{"compound": "Nb7Ta2", "space_group": "C2/m", "system": "at 2 GPa", "method": "DFT (PBEsol)", "density of electronic states g(E) within roughly 0.2 eV on either side of the Fermi level [states/eV per atom]": 1.398, "isotropic shear modulus μ (Hill approximation) [GPa]": 40.48, "Young's modulus E in the Hill approximation [GPa]": 113.6, "ν (Hill average)": 0.403, "longitudinal wave speed cL in a polycrystal [km s⁻¹]": 4.810, "transverse acoustic velocity vT in polycrystalline form [km s⁻¹]": 1.940}
{"compound": "Co3Ti4", "space_group": "R-3", "method": "r2SCAN meta-GGA", "magnetic moment [Bohr magnetons per atom]": 0.5}
{"compound": "C2Hf3In2Zr", "space_group": "P3m1", "method": "r2SCAN meta-GGA", "computed electronic band gap [eV]": 0.0}
{"compound": "AsHgP", "space_group": "R3m", "method": "OFR2", "CBM effective mass [m_0]": 0.23}
{"compound": "LiO2Ta", "space_group": "P63/mmc", "method": "HSE06 hybrid DFT", "atomic volume [Å³/atom]": 9}
{"compound": "C4Nb2Zr3", "space_group": "C2/m", "system": "on the lattice of Ti3Nb2C4", "method": "r2SCAN meta-GGA", "avg. NN distance rNN [Å]": 2.138, "average distance from the Zr site to the atoms in its nearest-neighbour shell [Å]": 2.219}
{"compound": "Se5TeTi2Zr", "space_group": "P3m1", "system": "+3% biaxial strain in the (0001) plane, other dimensions held", "method": "HSE06 hybrid DFT", "remark": "doubtful: the average over energy may be far from the value at the Fermi level itself, and can even change the other way", "density of electronic states g(E) within roughly 0.2 eV on either side of the Fermi level [states/eV per atom]": 0.143}
{"compound": "Ba2O6TiZr", "space_group": "P4/mmm", "method": "mBJ", "computed lowest direct band-gap energy E_dir [eV]": 2.916}